Simulation summary

HgP2 in P43212, Pb substituting for P (next to 2 P), 1 in 32
functional: hybrid DFT (HSE06)
calculated largest energy gap near the Fermi level: 0.584 eV
calculated E_gap (HOMO-LUMO): 0.000 eV

Ni6In2C in P4/mmm, No. 123, N dopant on a C site, 1 in 4
functional: r²SCAN+rVV10
electronic density of states near the Fermi level (within about 0.4 eV): 0.651 states/eV per atom

Sr2Ca2Mg (100) surface in I4/mmm, No. 139, 8.3 Å film
functional: hybrid DFT (HSE06)
electronic density of states near the Fermi level (within about 0.2 eV): 1.117 states/eV per atom

MgCd2O3 (010) surface in Cc, No. 9, 10.4 Å film
functional: hybrid DFT (HSE06)
surface formation energy: 1.03 J m-2

ZnGeSe in P3m1, No. 156
functional: DFT (LDA)
volume per atom: 18.6 Å3/atom

SrNi4Sn2, slab model of the (101) surface, about 8 Å thick
functional: rev-vdW-DF2
work function: 3.95 eV

AgGaClBr3 in P1
functional: hybrid DFT (HSE06)
unit-cell parameter a: 6.227 angstrom
lattice constant b: 6.344 angstrom
lattice constant c: 6.929 angstrom
crystal density: 3.555 g/cm3
⟨d_NN⟩: 2.351 angstrom
mean bond length at the Ga site for 4-fold coordination: 2.307 angstrom

Ag3PSe4 in Pmn21, Au substituting for Ag (site 2 of 2), 1 in 12
functional: DFT (r2SCAN)
substitution energy E_sub: 0.32 eV

gallia in R3m, No. 160, Sn dopant on a Ga site (5-fold site), 1 in 14
functional: TM
calculated largest energy gap near the Fermi level: 1.541 eV
calculated E_gap (HOMO-LUMO): 0.000 eV
experiment: Ga2O3 (phase not stated): band gap = 4.8 eV (native surface oxide on Ga)

ordered Cd0.2Zn0.8Se0.8Te0.2 (100) surface in Imm2, No. 44, 8.2 Å film
functional: hybrid DFT (HSE06)
surface formation energy: 0.29 J m-2

Sr3MgAg8 in Cm, No. 8, neutral Mg-on-Sr antisite defect (next to 12 Ag, 3 Mg and 1 Sr), 36-atom cell
functional: hybrid DFT (HSE06)
electronic density of states near the Fermi level (within about 0.4 eV): 0.400 states/eV per atom

Ba2In3Bi2 (100) surface in C2/m, No. 12, 17.3 Å film
functional: optB88-vdW
work function: 3.60 eV

PtNi2Cu3 (11-20) surface in P3m1, No. 156, 5.2 Å film
functional: DFT (r2SCAN)
electronic density of states near the Fermi level (within about 0.2 eV): 0.628 states/eV per atom
spin polarization near the Fermi level: -35.82 %
largest local spin magnetic moment μ_spin: 1.098 μ_B

Au3Zn in R-3m, No. 166
functional: DFT (PBEsol)
electronic density of states near the Fermi level (within about 0.4 eV): 0.277 states/eV per atom
Hill-averaged shear modulus G_H: 23.88 GPa
E_Hill: 68.16 GPa
C11: 182.2 GPa
C12: 140.0 GPa
C13: 133.2 GPa

Y3Ag3SnSe8 in R-3m, No. 166, neutral Y-on-Ag antisite defect, 30-atom cell
functional: DFT (r2SCAN)
mean radial shift ⟨Δr⟩ of the defect's first neighbours (negative if inward): -0.030 angstrom
maximum host-atom displacement: 0.145 angstrom

ZrSnSSe3 in Pm, sheet, 1 layer
functional: HSE06+D3
remark: doubtful: differences from other cells or methods may come from unequal k-meshes, smearings or other settings
cleavage energy E_cl: 0.21 J m-2